| Crystal | Symmetry | Theory | Remark | Largest atomic moment [μB] | Magnetisation [T] | Size of the spin polarisation at Fermi level [%] | Lead of parallel spins over the best other order [meV per magnetic atom] |
|---|---|---|---|---|---|---|---|
| TiVO4 | Cmmm | r2SCAN | the magnetic order is undecided | 0.82 | 0.19 | 100 | 1 |